Simulation summary

r²SCAN predicts that an In atom (bonded to 6 O; to 5 O without the defect; 3.38 Å from the defect) at an O vacancy (charge +2; the missing O was bonded to 2 In, 1 Ga and 1 Zn; nearest metals In at 2.3 Å, In at 2.6 Å, Zn at 2.7 Å, Ga at 2.7 Å and In at 3.4 Å) in amorphous InGaZnO_x (In/Ga/Zn molar ratio 2/3/1) (remark: such values missed their lab check, which had only other elements; a learned potential made the glass) has a nuclear quadrupole interaction constant C_Q(¹¹⁵In) of 206 MHz and an EFG tensor asymmetry of 0.45.
r²SCAN with semicore states gives an In atom (bonded to 5 O at 2.06 to 2.29 Å) in amorphous In-Ga mixed oxide with a molar In-to-Ga ratio of 1:1 (quenched structure 8, no defects) (remark: such values missed their lab check, which had only other elements; a learned potential made the glass) a nuclear quadrupole interaction constant C_Q(¹¹⁵In) of -163 MHz.
r²SCAN predicts that an In atom (bonded to 5 O; 3.41 Å from the defect) at interstitial H (charge -1; as a hydroxyl; nearest metals Zn at 2.4 Å, Zn at 2.4 Å, Zn at 2.5 Å, In at 2.5 Å and In at 3.1 Å) in amorphous In-Zn mixed oxide with a molar In-to-Zn ratio of 5:1 (remark: such values missed their lab check, which had only other elements; a learned potential made the glass; metals trap two of the electrons, and in HSE06 such forms are almost never as stable as charge +1; includes a lasting rearrangement of the glass) has a nuclear quadrupole interaction constant C_Q(¹¹⁵In) of -235 MHz and an EFG tensor asymmetry of 0.41.
r²SCAN with semicore states gives an In atom (bonded to 5 O at 2.07 to 2.28 Å) in amorphous In-Zn mixed oxide with a molar In-to-Zn ratio of 1:1 (quenched structure 7, no defects) (remark: such values missed their lab check, which had only other elements; a learned potential made the glass; the sign means little, as η is near 1) a nuclear quadrupole interaction constant C_Q(¹¹⁵In) of -180 MHz.
r²SCAN with semicore states predicts that an In atom (bonded to 6 O at 2.09 to 2.47 Å) in amorphous InGaZnO_x (In/Ga/Zn molar ratio 1/3/2) (quenched structure 6, no defects) (remark: such values missed their lab check, which had only other elements; a learned potential made the glass) has a nuclear quadrupole interaction constant C_Q(¹¹⁵In) of 282 MHz.
HSE06 on r²SCAN geometries gives an In atom (with a share of the trapped electrons; neighbours O at 2.17, 2.21 and 2.23 Å; nearest metal Zn at 2.85 Å; 1.56 Å from the defect) at an O vacancy holding one H (charge -1; as H on metal; the missing O was bonded to 1 In and 3 Zn; nearest metals In at 1.6 Å, Zn at 2.0 Å, Zn at 2.0 Å, Zn at 2.2 Å and Zn at 3.1 Å) in amorphous In-Ga-Zn oxide (In:Ga:Zn = 2:1:3) (remark: such values missed their lab check, which had only other elements; a learned potential made the glass; it may ionize in a larger cell; metals trap two of the electrons, and in HSE06 such forms are almost never as stable as charge +1) a nuclear quadrupole interaction constant C_Q(¹¹⁵In) of -246 MHz and an EFG tensor asymmetry of 0.64.
HSE06 on r²SCAN geometries predicts that an In atom (bonded to 6 O; 3.50 Å from the defect) at an O vacancy with one H 2.6 Å away (charge -1; as H on metal; the missing O was bonded to 2 In and 2 Zn; the metals nearest to the vacant site are Zn at 1.6 Å, In at 1.9 Å, In at 2.1 Å, Zn at 2.5 Å and Zn at 3.5 Å) in amorphous In-Ga-Zn oxide (In:Ga:Zn = 2:1:1) (remark: such values missed their lab check, which had only other elements; a learned potential made the glass; metals trap two of the electrons, and in HSE06 such forms are almost never as stable as charge +1) has a nuclear quadrupole interaction constant C_Q(¹¹⁵In) of 178 MHz.
HSE06 on r²SCAN geometries predicts that an In atom (bonded to 5 O; 2.68 Å from the defect) at interstitial H (charge +1; as a hydroxyl; nearest metals In at 2.7 Å, In at 2.7 Å, In at 2.8 Å, In at 2.9 Å and In at 3.0 Å) in amorphous In-Ga mixed oxide with a molar In-to-Ga ratio of 3:1 (remark: such values missed their lab check, which had only other elements; a learned potential made the glass; includes a lasting rearrangement of the glass) has a nuclear quadrupole interaction constant C_Q(¹¹⁵In) of 190 MHz.
r²SCAN gives an In atom (bonded to 5 O; to 6 O without the defect; 3.78 Å from the defect) at an O vacancy holding one H (charge +1; as H on metal; the missing O was bonded to 3 In and 1 Zn; nearest metals In at 2.1 Å, Zn at 2.4 Å, In at 2.6 Å, In at 2.7 Å and In at 3.0 Å) in amorphous In-Zn mixed oxide with a molar In-to-Zn ratio of 2:1 (remark: such values missed their lab check, which had only other elements; a learned potential made the glass; includes a lasting rearrangement of the glass) a nuclear quadrupole interaction constant C_Q(¹¹⁵In) of 266 MHz and an EFG tensor asymmetry of 0.41.
HSE06 on r²SCAN geometries gives an In atom (neighbours O at 2.10, 2.11, 2.17, 2.43, 2.44 and 2.55 Å; H at 1.96 Å; nearest metal Ga at 3.20 Å; 1.96 Å from the defect) at interstitial H (charge -1; as H on metal; nearest metals In at 2.0 Å, In at 2.0 Å, Ga at 3.0 Å, Ga at 3.2 Å and In at 3.5 Å) in amorphous In-Ga oxide (In:Ga = 2:1) (remark: such values missed their lab check, which had only other elements; a learned potential made the glass; usually not the lowest form at this charge; includes a lasting rearrangement of the glass; the sign means little, as η is near 1) a nuclear quadrupole interaction constant C_Q(¹¹⁵In) of -237 MHz and an EFG tensor asymmetry of 0.89.
r²SCAN gives an In atom (bonded to 6 O; 2.65 Å from the defect) at interstitial H (charge -1; as a hydroxyl; nearest metals Zn at 2.3 Å, Zn at 2.5 Å, In at 2.6 Å, In at 2.6 Å and In at 2.8 Å) in amorphous In-Zn mixed oxide with a molar In-to-Zn ratio of 1:2 (remark: such values missed their lab check, which had only other elements; a learned potential made the glass; it may ionize in a larger cell; metals trap two of the electrons, and in HSE06 such forms are almost never as stable as charge +1; includes a lasting rearrangement of the glass) a nuclear quadrupole interaction constant C_Q(¹¹⁵In) of -109 MHz and an EFG tensor asymmetry of 0.44.
LAK on r²SCAN geometries predicts that an In atom (bonded to 6 O at 2.11 to 2.28 Å) (the lower in coupling of 2 such) in amorphous InGaZnO_x (In/Ga/Zn molar ratio 3/2/1) (quenched structure 5, no defects) (remark: such values missed their lab check, which had only other elements; a learned potential made the glass) has a nuclear quadrupole interaction constant C_Q(¹¹⁵In) of 82 MHz.